rev-vdW-DF2 gives CH3C(C)C(CH)CH2 adsorbed on the Ru (10-15) facet a net Bader charge of the adsorbate of -1.16 e, an adsorption-induced work function change at a coverage of one adsorbate per 1.35 nm² of -0.39 eV and a top harmonic vibrational frequency of the adsorbed species of 3059 cm^-1.